Simulation summary

PBEsol+U run on rhombohedral ZnCrF₆ in R3̄, +1.2% [0001] uniaxial strain finished: calculated Eg = 1.36 eV
DFT-PBEsol run on tetragonal GaGe₂Sb in I4̄2d, at 6 gigapascals (remark: without LO-TO splitting) finished: maximum zone-center phonon frequency (no LO-TO splitting) = 305 cm^-1
LAK run on orthorhombic Ca₂PdSi in Amm2 finished: N(E) within ~0.2 eV of EF = 0.516 states/eV per atom, average Fermi velocity = 4.290 10⁵ m/s
MACE-MPA-0 (machine-learned potential) run on VMoF6 in R-3 (remark: without LO-TO splitting) finished: maximum zone-center phonon frequency (no LO-TO splitting) = 541 cm^-1
hybrid DFT (HSE06) run on orthorhombic MoCuAl in Imma finished: N(E) within ~0.2 eV of EF = 0.311 states/eV per atom
DFT-PBEsol run on cubic Mo₇Ir in Pm3̄ (remark: without LO-TO splitting) finished: maximum zone-center phonon frequency (no LO-TO splitting) = 283 cm^-1
HSE06+D3(BJ) run on cinnabar (mercury sulfide) in P3₂21, +1.6% (112̄0) biaxial strain, out-of-plane dimension fixed finished: calculated minimum direct band gap = 2.313 eV, energy relative to the unstrained structure = 2.245 meV/atom, average in-plane stress (σxx + σyy)/2 (tensile > 0) = 0.935 GPa; vs experiment: unstrained HgS (P3121): band gap 2.0 eV (red form)
DFT-PBEsol run on TaWB in Cmcm finished: lowest optical-branch frequency at the BZ center (negative for an imaginary mode) = 129.9 cm^-1, electron-phonon interaction constant lambda = 0.276, mean free path of electrons at room temperature = 13.85 nm
DFT (r2SCAN) run on tetragonal MgCdSi₂As₄ in I4̄, uniaxially strained by +2.4% along [110], zero transverse strain finished: lowest optical-branch frequency at the BZ center (negative for an imaginary mode) = 66.59 cm^-1, average electronic part of the relative permittivity = 10.11, mean long-wavelength refractive index = 3.180
vdW-DF-C09 run on trigonal IrCu₂ in P3̄m1 (remark: without LO-TO splitting) finished: maximum zone-center phonon frequency (no LO-TO splitting) = 256 cm^-1
hybrid DFT (HSE06) run on Ag2Al2STe3 in C2 finished: cell volume per atom = 28.2 A^3/atom
RPA@r²SCAN run on tetragonal V₄MoC₄ in I4/m finished: heat of formation = -0.46 eV per atom
MVS run on rhombohedral ZrTiFeAl₃ in R3m finished: N(E) within ~0.4 eV of EF = 0.681 states/eV per atom, spin polarization ratio near the Fermi energy = -20.79 %, maximum site-projected spin moment = 2.657 μB
SevenNet-0 (machine-learned potential) run on tetragonal SrRuP in P4/nmm, biaxial ε∥ = -0.8%, (001) plane (remark: without LO-TO splitting) finished: maximum zone-center phonon frequency (no LO-TO splitting) = 349 cm^-1
DFT-PBEsol run on tetragonal MgBePb₂P₄ in I4̄ finished: bulk modulus K = 61 GPa
LDA (VWN) run on tetragonal VCo₃Al₂ in P4/mmm, uniaxially strained by +2.4% along [001], zero transverse strain finished: calculated Eg = 0.00 eV
DFT (r2SCAN) run on rhombohedral BaMgS₂O₈ in R3̄, biaxial ε∥ = +1.2%, (101̄0) plane finished: cell parameter along the c axis = 22.23 angstrom, crystal density = 3.790 g/cm3, mean nearest-neighbour distance = 1.645 angstrom, minimum distance from Ba to its nearest neighbors = 2.864 angstrom, distance from barium to the furthest atom in its first coordination sphere = 3.098 angstrom, strain along the (101̄0) plane normal = -0.710 %
DFT-PBEsol run on tetragonal Zr₂Si₂TeSe in P4mm, +2% (110) biaxial strain, out-of-plane dimension fixed (remark: without LO-TO splitting) finished: maximum zone-center phonon frequency (no LO-TO splitting) = 328 cm^-1
DFT-PBEsol run on orthorhombic Sc₃GaO₆ in Cmc2₁, at 12 gigapascals finished: εs = 14.5
DFT (LDA) run on TaCuAl2 in P4/mmm (remark: without LO-TO splitting) finished: maximum zone-center phonon frequency (no LO-TO splitting) = 380 cm^-1
optB88-vdW run on tetragonal ZrTi₂Mo in P4/mmm finished: N(E) within ~0.2 eV of EF = 1.611 states/eV per atom, average Fermi velocity = 2.858 10⁵ m/s
DFT (r2SCAN) run on LaZr2Ir2 in I4/mmm, at 3 GPa (remark: without LO-TO splitting) finished: maximum zone-center phonon frequency (no LO-TO splitting) = 233 cm^-1
DFT-PBEsol run on inverse Heusler Mn2CoSi in F-43m (remark: without LO-TO splitting) finished: maximum zone-center phonon frequency (no LO-TO splitting) = 336 cm^-1
MACE-MPA-0 (machine-learned potential) run on NbRu3RhAl3 in Amm2 finished: cell volume per atom = 14.3 A^3/atom